Computed values

Crystal	Space group	Theory	Lightness (L*)	Colour parameter a*	b* value	Colour coordinate C* (CIELAB)
HfNbGeC	P-3m1	r²SCAN	76	0.00	0.00	0.00